Calculated properties

crystal  system  functional  remark  result
a C dangling bond (backed by three C, a C on a Si site of the top layer) with added SH near the interface of SiO2 on the polar faces of 4H-SiC (model 4)  1.1 Å into the 4H-SiC from interface 1, the Si face, (0001), of 4H-SiC against SiO2  HSE06  one site in one model; the site was built around H, so may be tight; a lower structure may be missing; its depth differs with its charge; not checked against measurements  passivation reaction energy (negative if exothermic) exchanging atoms with orthorhombic S8 and H2 molecules (Fermi level at mid-gap of 4H-SiC) -0.39 eV; passivation reaction energy (negative if exothermic) from H2S, releasing 1/2 H2 (Fermi level at mid-gap of 4H-SiC) 0.04 eV
Si dangling bond (backed by three O) with added SH near the interface of nitrided SiO2 on Si(001)  5.9 Å from interface 1 on the amorphous SiO₂ side  HISS  one site in one model; the site was built around H, so may be tight; a lower structure may be missing; not checked against measurements  passivation reaction energy (negative if exothermic) exchanging atoms with orthorhombic S8 and H2 molecules (Fermi level at mid-gap of Si) -1.14 eV; passivation reaction energy (negative if exothermic) from H2S, releasing 1/2 H2 (Fermi level at mid-gap of Si) -0.64 eV
SH added to a Si dangling bond backed by two N and one O, near the interface between Si₄O₅N₂ and the (001) face of Si  4.1 Å from interface 1 on the amorphous Si₄O₅N₂ side  HISS  one site in one model; the site was built around H, so may be tight; a lower structure may be missing; not checked against measurements  passivation reaction energy (negative if exothermic) exchanging atoms with orthorhombic S8 and H2 molecules (Fermi level at mid-gap of Si) 0.05 eV; passivation reaction energy (negative if exothermic) from H2S, releasing 1/2 H2 (Fermi level at mid-gap of Si) 0.55 eV